Calculated properties

substitutional nitrogen (N_O) with additional hydrogen near the a-HfO2/a-In3GaZn2O8 heterointerface, 6.4 Å into the a-In3GaZn2O8 from interface 1 / r²SCAN (remark: one site in one model; a metastable level in HSE06; the glass itself may hold the carrier; the passivant doesn't stay bonded at the defect; includes a wider rearrangement of the stack; the same calculation in HSE06 missed its lab check) / transition level above valence band of amorphous In3GaZn2O8 (+3/+2) 1.11 eV / transition level above valence band of amorphous In3GaZn2O8 (+2/+1) 0.70 eV
substitutional W on an In site near the amorphous Al2O3/amorphous In3GaZn2O8 interface, 2.5 Å into the a-In3GaZn2O8 from interface 1 / HISS (remark: one site in one model; the glass itself may hold the carrier; the same calculation in HSE06 missed its lab check) / transition level above valence band of amorphous In3GaZn2O8 (+3/+2) 2.87 eV